## tetragonal tantalum molybdenum nitride (TaMoN) [No. 129], under 6 GPa
PBEsol+DMFT results
largest screened d-shell local moment in the paramagnetic phase: 0.091 μB
largest instantaneous d-shell moment m_inst: 1.706 μB
quasiparticle mass renormalisation: 1.051

## tetragonal CdFeRh₄Al₂ intermetallic [No. 123]
PBEsol+DMFT results
largest screened d-shell local moment in the paramagnetic phase: 3.011 μB
largest instantaneous d-shell moment m_inst: 3.140 μB